1. hexagonal wurtzite Al₀.₇₅Sc₀.₂₅N with 8.33% anion-site As doping, zero stress, one Al₃₆Sc₁₂N₄₄As₄ special quasirandom structure (SQS): r²SCAN+rVV10 average Born dynamical charge of As transverse to the c axis -2.11 e, average Born effective charge of As, ∥ c -2.63 e